{"compound": "a shorted capacitor of tetragonal (P4mm) KNbO3 (001) between Al(001) electrodes", "system": "16 cation planes thick, ending in NbO2 below and KO above, fcc Al strained to fit the film, abrupt single-domain model, polarized away from the top interface, at the interface that the polarization points toward", "method": "r2SCAN+rVV10", "remark": "not checked against measurements; an electrode reconstructed", "areal density of contacts from the film's O to the electrode's Al [per nm²]": 12.7, "shortest length of contacts from the film's O to the electrode's Al [Å]": 1.99, "mean length of contacts from the film's O to the electrode's Al [Å]": 1.99, "areal density of contacts from the film's Nb to the electrode's Al [per nm²]": 25.4, "shortest length of contacts from the film's Nb to the electrode's Al [Å]": 2.85, "mean length of contacts from the film's Nb to the electrode's Al [Å]": 2.85}
{"compound": "shorted MFM stack of IrAl(110)/o-HfO2(001) (Pca21)/IrAl(110)", "system": "8 cation planes thick, CsCl-type IrAl strained to fit the film, abrupt single-domain model, polarization counted from cubic fluorite, at the interface that the polarization points away from", "method": "r2SCAN+rVV10", "remark": "not checked against measurements", "areal density of contacts from the film's O to the electrode's Al [per nm²]": 7.6, "shortest length of contacts from the film's O to the electrode's Al [Å]": 1.75, "mean length of contacts from the film's O to the electrode's Al [Å]": 1.80, "areal density of contacts from the film's O to the electrode's Ir [per nm²]": 6.4, "shortest length of contacts from the film's O to the electrode's Ir [Å]": 2.15, "mean length of contacts from the film's O to the electrode's Ir [Å]": 2.19}
{"compound": "a shorted capacitor of tetragonal (P4mm) BaTiO3 (001) between Al(001) electrodes", "system": "16 cation planes thick, ending in TiO2 below and BaO above, fcc Al strained to fit the film, abrupt single-domain model, polarized away from the top interface, at the interface that the polarization points away from", "method": "r2SCAN+rVV10", "remark": "not checked against measurements; an electrode reconstructed", "areal density of contacts from the film's O to the electrode's Al [per nm²]": 6.4, "shortest length of contacts from the film's O to the electrode's Al [Å]": 1.78, "mean length of contacts from the film's O to the electrode's Al [Å]": 1.78, "areal density of contacts from the film's Ba to the electrode's Al [per nm²]": 31.8, "shortest length of contacts from the film's Ba to the electrode's Al [Å]": 3.32, "mean length of contacts from the film's Ba to the electrode's Al [Å]": 3.56}
{"compound": "wurtzite Al0.67Sc0.33N(0001) film sandwiched between two Al(111) electrodes under short-circuit boundary conditions", "system": "8 cation planes thick, ordered alloy with zigzag chains of the rarer cation, fcc Al strained to fit the film, abrupt single-domain model, with 1/3 O added for each outermost cation at its top interface, polarized toward the top interface, at the interface that the polarization points toward", "method": "r2SCAN+rVV10", "remark": "not checked against measurements; an electrode reconstructed", "areal density of contacts from the film's O to the electrode's Al [per nm²]": 10.9, "shortest length of contacts from the film's O to the electrode's Al [Å]": 1.94, "mean length of contacts from the film's O to the electrode's Al [Å]": 1.94, "areal density of contacts from the film's Al to the electrode's Al [per nm²]": 3.6, "shortest length of contacts from the film's Al to the electrode's Al [Å]": 2.74, "mean length of contacts from the film's Al to the electrode's Al [Å]": 2.74}